DFT results

Formula	Space group	Method	Result
Cu3Fe4CmO12	#204	DFT-HSE06	theoretical least direct gap 2.08 eV; theoretical band gap with spin-orbit coupling 1.82 eV
indium oxide fluoride	#70	GW (G₀W₀@r²SCAN)	theoretical least direct gap 3.73 eV; quasiparticle weight at valence top 0.77; quasiparticle weight at conduction bottom 0.85; theoretical band gap with spin-orbit coupling 3.73 eV; theoretical least direct gap with spin-orbit coupling 3.73 eV